zinc(II) oxide, (Cu_Zn–Mg_Zn) defect complex, charge +1, spin 1, about C1 symmetry, nucleus: Mg with 4 O at 1.95 to 1.97 Å, part of the defect, 3.29 Å from the atom with the most spin by PBEsol on HSE06 geometries → ²⁵Mg NQCC 2.26 MHz, Voronoi atomic spin population ρ 0.000 electrons
amorphous In-Ga oxide (In:Ga = 1:5), Ga atom (neighbours O at 1.82, 1.87, 1.88 and 1.89 Å; nearest metal Ga at 2.89 Å; 6.57 Å from the defect) at an O vacancy holding one H (charge 0; as H on metal; the missing O was bonded to 1 In and 2 Ga; nearest metals Ga at 1.8 Å, Ga at 2.2 Å, In at 2.2 Å, Ga at 2.9 Å and Ga at 3.3 Å) by r2SCAN meta-GGA (remark: not checked against measurements; a learned potential made the glass; it may ionize in a larger cell; this method's Ga and In couplings were 30 to 70% too small in two measured radicals; the isotropic part lacks core polarization; this form is never the stable one in HSE06) → ⁶⁹Ga isotropic HFC constant 131 MHz, smallest-magnitude principal component of the ⁶⁹Ga HFC tensor 128 MHz, intermediate-magnitude ⁶⁹Ga A-tensor principal component 128 MHz, ⁶⁹Ga hyperfine principal value (largest in magnitude) 136 MHz
dimerized Si(100) slab (2×1 reconstruction, one terminal H per dimer atom), band of the symmetric stretch of H bonded to two B (the higher in wavenumber of 2 such; one mode per cell) at the reacting site after the step Si-H* + B2H6 → Si-B2H5* + H2, simulation cell of 1.2 nm² by rev-vdW-DF2 (remark: not checked against measurements; the product may have lower forms) → per-cell infrared absorption intensity for light polarized normal to the surface 0.0 km/mol
gaseous Rh(CH3S)F5 by PBE0-D3(BJ)//ωB97X-D3(BJ) (remark: spin-contaminated; a ground state's spin is unsure; a species has a lower, rearranged form) → energy of the quartet relative to the doublet 0.7 kJ/mol
reaction SiH3CH3* → CH3* + SiH3* on Ru/Si-terminated CsCl-type RuSi(110) precovered with 6.2 CO per nm², A = 0.97 nm² by rev-vdW-DF2 (remark: this method missed its lab check on clean surfaces' barriers; the surface itself rearranges) → reverse activation energy relative to the separately adsorbed products 1.35 eV, apparent activation barrier, referenced to the gas-phase reactant 0.47 eV, change in transition-state energy from the clean surface, with both energies relative to the gas 0.73 eV
lanthanum and tungsten co-doped tetragonal-phase ZrO2 (P42/nmc), at 12.5% and 6.25% of cation sites, respectively, cell and ions relaxed to zero stress, single Zr26La4W2O64 SQS cell by r2SCAN meta-GGA (remark: not checked against measurements; the tetragonal cell is distorted, and is tetragonal only on average) → shortest edge length of the pseudo-cubic unit cell 5.162 Å, intermediate-length cell edge in the pseudocubic setting 5.181 Å, longest pseudocubic axis 5.358 Å
sapphire (aluminium oxide), Mo_Al, charge +2, spin 1/2, about C1 symmetry, nucleus: Al with 6 O at 1.80 to 2.06 Å, 2.89 Å from the atom with the most spin by DD-PBE0 on HSE06 geometries → ²⁷Al C_Q -3.34 MHz, Voronoi atomic spin population ρ 0.004 electrons
cubic boron monoarsenide [F-43m], (Vac_B–H_i) defect complex, charge 0, C3v symmetry, local vibrational mode: the 2nd highest of 2, a bend or wag of H across its bond to As, 2-fold degenerate, in a phonon gap by RPBE at r2SCAN's lattice (remark: its lab check passed, but had no case like this) → harmonic vibrational frequency (64-site supercell, single k-point) 462 1/cm